Computed values

crystal  space group  system  method  remark  result
an isolated pair of neutral Al and K atoms  -  lowest electronic state found, classical scattering by the repulsive part of the potential, by centre-of-mass energy  scalar-relativistic ωB97M-V  not checked against measurements  momentum-transfer cross section at 100 eV 3.37 Å²; momentum-transfer cross section at 300 eV 1.72 Å²; momentum-transfer cross section at 1000 eV 0.749 Å²; momentum-transfer cross section at 3000 eV 0.316 Å²
Zr(NEtMe)4 adsorbed on Si0.5Ge0.5(100)-(2×1), with one Cl on each dimer atom  -  0.41 intact molecules per nm²  RPBE-D3//r²SCAN+rVV10  not checked against measurements; the gap nearly closes, so it's sensitive to the cell and method; one random arrangement of the alloy  adsorption energy, negative when adsorption is favourable -0.61 eV
elemental silicon (Si)  -  iron interstitial defect, charge 0, spin 1, about Td symmetry, nucleus: Si with 4 Si at 2.35 to 2.36 Å, 4.52 Å from the atom with the most spin, mean of 12 alike  DD-PBE0 on HSE06 geometries  -  integrated spin magnetization in the atom's Voronoi volume 0.003 electrons
low-density a-InGaZnO$_{4}$ model with ρ = 4.75 g·cm⁻³  -  Ga atom (bonded to 4 O; 3.59 Å from the defect) at interstitial H (charge -1; as a hydroxyl; nearest metals Zn at 2.5 Å, In at 2.8 Å, Ga at 2.9 Å, In at 2.9 Å and Ga at 3.5 Å)  HSE06 on r²SCAN geometries  such values missed their lab check; a learned potential made the glass; it may ionize in a larger cell; metals trap two of the electrons, and in HSE06 such forms are almost never as stable as charge +1; includes a lasting rearrangement of the glass  C_Q (e²qQ/h) of ⁷¹Ga 13.2 MHz
free-standing HfO$_{2}$ slab (parent phase: polar orthorhombic Pca21, orientation: (011), cation layers: 8)  -  clean slab at -1.5% equibiaxial strain, polar axis along [001], surfaces named for the initial (as-cut) polarization direction  HSE06 on r²SCAN+rVV10 geometries  not checked against measurements; the film left that phase as it relaxed, and what it became depends on the search; the k-mesh can miss a band edge  IE (positive polar face) 6.75 eV; ionization potential of the negatively polarized surface 6.75 eV; electron affinity of the positive polar surface 1.39 eV; electron affinity (negative polarization face) 1.39 eV; calculated band-gap energy (counting any surface states) 5.36 eV
gas-phase reaction Si(OtBu)4 + H2S → Si(OtBu)3(SH) + tBuOH  -  -  transition-state theory on ωB97M-V  not checked against measurements; the barrier from the reactants' complex may be much higher  log10 k$_{eff}$ (s⁻¹) per molecule at 100 Pa co-reactant pressure and 200 °C -17.0; log10 k$_{eff}$ (s⁻¹) per molecule at 100 Pa co-reactant pressure and 300 °C -13.6; log10 k$_{eff}$ (s⁻¹) per molecule at 100 Pa co-reactant pressure and 400 °C -11.3
Sc-doped wurtzite GaN with Sc on 50% of cation sites  -  relaxed lattice parameters and positions (zero stress), one Ga$_{24}$Sc$_{24}$N$_{48}$ SQS, no configurational averaging  DFT-PBEsol  not checked against measurements  open-circuit LA velocity along c, v$_{L}$^D 6.39 km/s
copper dialuminide (CuAl$_{2}$)  I4/mcm, no. 140  free-standing 1.84 nm thick (110) film, 17-layer slab, Al-terminated on both sides, outermost Al–Al interlayer spacing 1.35 Å before relaxation  RPBE on rescaled r²SCAN geometries  not checked against measurements  energy ΔE above the bulk crystal at T = 0 K with Al metal as the reservoir for atoms in excess of stoichiometry 0.099 eV per atom; 0 K surface excess energy per nominal area with a metallic Al reservoir for off-stoichiometric atoms 0.98 J/m^2
N dangling bond (backed by two Si) with added H near the interface of SiO2 on Si3N4  -  3.7 Å deep in a-Si$_{3}$N$_{4}$, measured from interface 2  DFT-r2SCAN  one site in one model; this method missed its lab check  N–H interatomic distance, q = 0 1.008 Å; nitrogen–hydrogen harmonic stretching wavenumber, charge state 0 3571 cm-1; anharmonic ν(N-H), q = 0 3414 cm-1; harmonic N-D stretch wavenumber at charge state 0 2609 cm-1; anharmonic fundamental N–²H stretch wavenumber, charge state 0 2525 cm-1
low-density SiO$_{2}$ glass  -  one Cl2 molecule, min.-energy site, 1 cell, d(center–nearest atom) = 3.24 Å in pristine glass, min. contact d(Cl···O) = 3.18 Å  r²SCAN on r²SCAN+rVV10 geometries  not checked against measurements; the glass is a bond-switching model  incorporation energy relative to the isolated gas species (negative if bound) -0.15 eV
bixbyite diindium trioxide  -  defect pair of fluorine substituting for oxygen and nitrogen substituting for oxygen, charge 0, C1 symmetry, local vibrational mode: the only one  PBEsol at r²SCAN's lattice  its lab check passed, but had no case like this  mode frequency (harmonic) 653 cm-1
reaction MoH2Cp2* → MoHCp2* + H* on Mo(110) precovered with 11.4 H per nm²  -  supercell area of 1.75 nm²  rev-vdW-DF2  this method missed its lab check on clean surfaces' barriers; the clean surface's value is doubtful  transition-state destabilization relative to the clean surface, both energies referenced to the gas (positive = less stable) 1.19 eV
a free-standing (101) film of 6 cation layers cut from tetragonal (P42/nmc) HfO2  -  indexed on a 3.6 × 3.6 × 5.2 Å cell, bare, doped with 2 Gd for Hf and 1 O vacancy per 45 Å² cell, dopants in the outermost cation layer  PBEsol on r²SCAN+rVV10 geometries  the same calculation in r2SCAN+rVV10 missed its lab check; the doped film is only metastable; the doped film is only metastable with the dopants in the middle  segregation energy referenced to dopants in the middle of the film (negative when segregation is favored) -0.657 eV per Gd
pair of neutral Ne and S atoms in vacuum  -  Φ = V/V$_{C}$, with V$_{C}$ the bare-nucleus Coulomb repulsion, lowest electronic state found  scalar-relativistic r²SCAN  not checked against measurements  Coulomb screening function at an internuclear distance of 0.1 Å 0.514; Coulomb screening function at an internuclear distance of 0.125 Å 0.451; Coulomb screening function at an internuclear distance of 0.15 Å 0.399; Coulomb screening function at an internuclear distance of 0.2 Å 0.315; Coulomb screening function at an internuclear distance of 0.25 Å 0.248; Coulomb screening function at an internuclear distance of 0.3 Å 0.198
rutile TiO$_{2}$ codoped with 1 Nd_Ti and 1 F_O per 8 f.u.  -  lowest-energy ordering found, stress-free lattice, symmetry P1, ideal rutile axes chosen so that a ≤ b, single domain, mechanically clamped response at 0 K  r²SCAN+rVV10 with PBEsol's Born charges and ε∞  this method missed its lab check; the rutile cell is partly reconstructed; the cell is polar, so this may be a frozen ferroelectric's response; undoped rutile TiO2 comes out much too soft  relative permittivity ε$_{r}$ in the c direction from the D–E chord between ±1 MV/cm 51.4; induced polarization at 1 MV/cm in the stiffer direction along the c axis 4.34 μC cm⁻²; electrostatic energy density stored under a c-axis field of 1 MV/cm in the stiffer sense 2.15 J/cm³; P(1 MV/cm) − P(0) along c in the softer sense 4.57 μC cm⁻²; energy storage density at 1 MV/cm in the softer direction along the c axis 2.30 J/cm³
gas-phase DI channel e⁻ + IrO$_{2}$F → 2e⁻ + IrO$_{2}$⁺ + F  -  -  CCSD(T)//ωB97X-D3(BJ)  not checked against measurements; some of this molecule's thresholds have a large triples correction  thermochemical threshold at 0 K 14.41 eV